formula & space group & system & method & calculated E$_{gap}$ [eV] \\
\hline
tetragonal Zr$_{8}$Cu$_{2}$FeNi & P422 & +5.4% [001]/[110] shear strain & HSE06 & 0.00 \\